r2SCAN gives a film, in (100) orientation, of Mn2Ga5 (approx. thickness 9 Å, Al instead of the outermost Ga) a magnetization M of 0.84 μ_B/atom. PBEsol gives Fe5Pt3PdNi (110) [P4mm] (d_slab = 7.5 Å) a magnetization M of 1.69 μ_B/atom. PBEsol gives Mn6CN2 [P-31m] a magnetization M of 1.17 μ_B/atom. r2SCAN gives the (001) surface of VOF [P41212] (12.1 Å film) a magnetization M of 0.67 μ_B/atom.